Computed values

With HSE06+D3, we obtain for orthorhombic Cl (elemental chlorine) [No. 64] (at 4 GPa) a wavenumber of the lowest-lying optical phonon at the Brillouin zone centre (negative if imaginary) of 57.56 cm⁻¹.